Simulation summary

At the r2SCAN+rVV10 level, an m-HfO$_2$ (001) slab in vacuum (P21/c, 4 cation layers) (F substituted for O at 2 F per O, 2 O replaced per 26 Å² on each face) (remark: not checked against measurements) shows an average bond length d$_{avg}$ in cation layer 1 from the surface (mean of both sides of the slab) of 2.074 Å and an average bond length d$_{avg}$ in cation layer 2 from the surface (mean of both sides of the slab) of 2.128 Å.
At the r2SCAN+rVV10 level, a free-standing (011) film of 8 cation layers cut from monoclinic (P21/c) ZrO2 (with 1 × (3 O replaced by 2 N) on each face per 38 Å² cell) (remark: not checked against measurements) shows an average bond length d$_{avg}$ in cation layer 1 from the surface (mean of both sides of the slab) of 2.085 Å, an average bond length d$_{avg}$ in cation layer 2 from the surface (mean of both sides of the slab) of 2.142 Å, an average bond length d$_{avg}$ in cation layer 3 from the surface (mean of both sides of the slab) of 2.147 Å and an average bond length d$_{avg}$ in cation layer 4 from the surface (mean of both sides of the slab) of 2.138 Å.
According to r2SCAN+rVV10, an unsupported (110) nanosheet comprising 8 cationic layers of orthorhombic Pca21-Hf$_{0.5}$Zr$_{0.5}$O$_2$ (polar c axis, alternating Hf and Zr planes, under -3% biaxial strain, clean surfaces) (remark: not checked against measurements; it may have no barrier to the lower form; only metastable) has an average bond length d$_{avg}$ in cation layer 1 from the surface (mean of both sides of the slab) of 2.054 Å, an average bond length d$_{avg}$ in cation layer 2 from the surface (mean of both sides of the slab) of 2.108 Å, an average bond length d$_{avg}$ in cation layer 3 from the surface (mean of both sides of the slab) of 2.114 Å and an average bond length d$_{avg}$ in cation layer 4 from the surface (mean of both sides of the slab) of 2.115 Å.